Calculated properties

formula; symmetry; case; theory; remark; result; experiment
CrAsO4; I-4, #82; cell parameters taken from AlAsO4; r2SCAN meta-GGA; -; "average DOS within approximately ±0.2 eV of the Fermi level 0.751 states/eV per atom; spin polarization near the Fermi level 100 %; largest local magnetic moment (spin contribution) 2.326 Bohr magnetons"; -
Co3NiC2; Pm, #6; -; DFT-LDA; doubtful: it includes the strain energy of another functional's geometry; enthalpy of formation 0.0 eV/atom; -
LiMg6GaO8; P4/mmm, #123; under uniaxial strain of -2% in the [110] direction; CHGNet 0.3.0 (machine-learned potential); -; "total energy per atom referenced to zero strain 2.601 meV per atom; uniaxial stress (tension positive) -4.478 GPa"; -
RuNbO4; Cmmm; +1.6% uniaxial strain along [100]; AM05; -; net magnetic moment μ 0.2 μ_B/atom; -
CaPb2; P63/mmc, #194; biaxially strained by -2% in the (0001) plane; r2SCAN+SOC; -; "average DOS within approximately ±0.2 eV of the Fermi level 0.389 states/eV per atom; total energy per atom referenced to zero strain 7.967 meV per atom; average in-plane stress (σ_xx + σ_yy)/2 (tensile > 0) -1.727 GPa"; -
PdIr; R-3m, #166; biaxially strained by -1.2% in the (0001) plane; r2SCAN meta-GGA; -; "average DOS within approximately ±0.2 eV of the Fermi level 1.232 states/eV per atom; average Fermi velocity 4.061 10⁵ m/s; total energy per atom referenced to zero strain 7.641 meV per atom; average in-plane stress (σ_xx + σ_yy)/2 (tensile > 0) -7.044 GPa"; -
beta-Si3N4; -; starting from the P63/m structure; non-SCC DFTB (tight binding); -; compression modulus 315 GPa; bulk modulus 234 GPa (β)
In4SbAs3; P-43m, #215; -; DFT (PBE); "doubtful; without LO-TO splitting"; highest-frequency Γ mode without LO–TO splitting 190 cm⁻¹; -
GaLuO3; R3c; -; DFT (PBEsol); -; mean atomic volume 11 Å³ per atom; -
HfZrGe2O8; I-4, #82; external pressure of 2.5 GPa; DFT (PBE); -; "length of lattice vector a 4.896 Å; lattice constant c 10.59 Å; mass per unit volume 7.103 g/cm3; mean NN distance 1.857 Å; smallest first-neighbour distance of germanium 1.800 Å; longest Ge–neighbour distance in the first coordination sphere 1.801 Å"; -
Hf3Zr2N5; R-3m, #166; under uniaxial strain of +1% in the [1-100] direction; PET-OMAD-S (machine-learned potential); -; mean atomic volume 12 Å³ per atom; -
AuCdIn8; C222; -; PET-OMat-S (machine-learned potential); -; enthalpy of formation 0.0 eV/atom; -
baddeleyite-type NbNO; -; biaxially strained by -1.5% in the (001) plane; r2SCAN+rVV10; doubtful; hole effective mass m_h* harmonically averaged over directions 1.410 m0; -
HfZr3O8; Amm2, #38; biaxially strained by +1.5% in the (001) plane; DFT (PBE); -; "total energy per atom referenced to zero strain 7.978 meV per atom; average in-plane stress (σ_xx + σ_yy)/2 (tensile > 0) 7.657 GPa"; -
K4ZnBiAs; R3m, #160; biaxially strained by +1% in the (10-10) plane; r2SCAN meta-GGA; -; mean atomic volume 41 Å³ per atom; -
Ti5NbO10; Amm2, #38; -; MACE-MPA-0 (machine-learned potential); -; mean atomic volume 12 Å³ per atom; -